Calculated properties

formula	case	functional	remark	quadrupole coupling constant C_Q of ¹¹⁵In [MHz]	quadrupole asymmetry parameter η
amorphous InGaZnO<sub>4</sub> with a low mass density of 5.53 g cm⁻³	In atom (with a share of the trapped electrons; neighbours O at 2.15, 2.16, 2.21 and 2.23 Å; nearest metal In at 2.89 Å; 2.04 Å from the defect) at an O vacancy (charge 0; the missing O was bonded to 2 In and 1 Ga; nearest metals In at 1.9 Å, In at 2.0 Å, Ga at 2.9 Å, Zn at 3.9 Å and Zn at 4.0 Å)	HSE06 on r2SCAN geometries	such values missed their lab check, which had only other elements; a learned potential made the glass	235	0.73
amorphous In-Zn-O with In:Zn = 5:1	In atom (bonded to 5 O; to 6 O without the defect; 2.71 Å from the defect) at an O vacancy holding one H (charge -1; as H on metal; the missing O was bonded to 3 In; nearest metals In at 1.9 Å, In at 2.0 Å, In at 2.4 Å, In at 2.7 Å and Zn at 4.0 Å)	r²SCAN	such values missed their lab check, which had only other elements; a learned potential made the glass; the structure isn't a minimum in HSE06; it may ionize in a larger cell; metals trap two of the electrons, and in HSE06 such forms are almost never as stable as charge +1	233	0.48